Calculated properties

Within LAK on r²SCAN geometries, Si3Ge in the P-4m2 structure with 2.08% substitution of Si by Ga (7.5×10²⁰ cm⁻³) (ordered alloy, periodic array of neutral dopants, site beside 2 Si and 2 Ge, at the undoped r2SCAN lattice, site symmetry mm2, no spin-orbit coupling) (remark: the same calculation in HSE06 missed its lab check; another form is close in energy, and other methods may prefer it) is found to have a hole optical mass from rigid-band filling of the pure host to the same carrier concentration of 0.359 mₑ and an unscreened plasma frequency ħω_p (rigid-band model of the undoped host, same hole density) of 1.70 eV. gaseous Ti(NMe2)(OH)3⁻ (doublet, anion of: (dimethylamido)trihydroxotitanium) was studied in ωB97X-D3(BJ), where its Hirshfeld charge on Ti equals 0.41 e, its Hirshfeld charge on the NMe2 ligand equals -0.39 e, its lowest Hirshfeld group charge among the hydroxyl ligands equals -0.35 e, its maximum Hirshfeld group charge q(OH) of an individual hydroxo ligand equals -0.34 e, its Hirshfeld ρs(Ti) equals 0.89 and its Hirshfeld spin population of the NMe2 group equals 0.04. gaseous Cu2(iPr-amd)2 (from the crystal with space group C2/c, 4 formula units per primitive cell) was studied in rev-vdW-DF2, where its dipole moment equals 0.00 D, its average Cu–N bond length equals 1.878 Å and its mean bridged Cu-Cu distance equals 2.413 Å. gaseous 2-C4F6 (name: hexafluoro-2-butyne) was studied in PBE0-D3(BJ)//ωB97X-D3(BJ), where its vertical ionization potential equals 12.39 eV and its first adiabatic ionization energy equals 11.93 eV. Within ωB97X-D3(BJ), the formation of NbF4 and SiCl3F from NbF5 and SiCl3 via gas-phase abstraction is found to have a reacting Nb-F bond length in reactant 1 of 1.87 Å, a Mayer bond order (MBO) of the reactive Nb–F bond in the first reactant of 0.93 and a Hirshfeld partial charge on the Nb atom of the first reactant of 1.16 e. Within optB88-vdW//r²SCAN+rVV10, the reaction [C2F3O2]* + HfCp(NMe2)3 → NMe2* + [C2F3O2]Hf(C5H5)(NMe2)2* (HfCp(NMe2)3 = (cyclopentadienyl)tris(dimethylamido)hafnium) at a full inhibitor layer of CF3COOH (bound by CF3COOH → C2O2F3* + ½ H2; 6.1 per nm²) on Cu (111), bare (slab cell with a surface area of 1.48 nm²) (remark: not checked against measurements; a surface atom is drawn up, over an unknown barrier; an unconfirmed saddle; its electronic state is in doubt) is found to have an energy of the transition state with respect to the separated reactants of 0.57 eV. P at the Σ3 symmetric tilt boundary with (111) boundary plane and [1-10] tilt axis in fcc Ir (one solute per 0.77 nm² of boundary area) was studied in r2SCAN (remark: not checked against measurements), where its free-surface segregation energy, ΔE_seg^FS, relative to substitutional solute in bulk Ir, with the solute where cleavage leaves it (negative = segregation favored) equals -1.81 eV. A Ga atom (bonded to 4 O at 1.81 to 1.99 Å) in amorphous InGaZnO4 of low density (4.75 g/cm³) (defect-free, quenched sample 2) was studied in HSE06 on r²SCAN geometries (remark: such values missed their lab check; a learned potential made the glass), where its nuclear quadrupole coupling constant C_Q of ⁷¹Ga equals 27.9 MHz. Within r²SCAN on r²SCAN+rVV10 geometries, the reaction Si-C + NH3 → Si-NH2 + H-C of one molecule with one Si-C bond in SiOCN (amorphous, 11 at% H, model formula Si40O40N18C10H14) (at one 1.89 Å bond picked for a low transition state, with the attacked Si bonded to 2 O, 1 N and 1 C, and the leaving C to 2 H and 2 Si at angles of 101°, 111° and 118° to the bond) (remark: the same calculation in r2SCAN+rVV10 missed its lab check on reaction energies; the glass is a bond-switching model) is found to have a ΔEr with respect to the isolated gas molecule and the empty glass host (exothermic if < 0) of -0.77 eV. Within r2SCAN, amorphous Ta75Si25 (without spin, neighbours within 0.45 Å of the summed covalent radii) (remark: a learned potential made the glass) is found to have an average Si-Si bond length, d_Si-Si of 2.47 Å, an average first-shell Si-Ta distance of 2.70 Å and an average Ta-Ta bond length, d_Ta-Ta of 3.13 Å. Si substituting for Ru at the unstable stacking fault for 1/3[1-100] slip on (0001) in Ru (space group P63/mmc, No. 194) was studied in PBEsol on r²SCAN geometries (remark: not checked against measurements; the reference site may not be converged), where its ΔE_seg (site adjacent to the fault plane, nearest position, negative = segregation favored) equals -0.512 eV. Within r2SCAN, CaCd2 (space group Imma, No. 74) (r2SCAN-optimized geometry with lattice parameters a < b < c) is found to have a ρ₀λ product along a (constant mean free path approximation) of 15.8 ×10⁻¹⁶ Ω m², a resistivity–mean free path product for transport along b, constant-λ approximation of 14.5 ×10⁻¹⁶ Ω m², a ρ₀λ product along c (constant mean free path approximation) of 14.5 ×10⁻¹⁶ Ω m² and a product of bulk resistivity and electron mean free path ρ0λ (constant λ, conductivity averaged over directions) of 14.9 ×10⁻¹⁶ Ω m².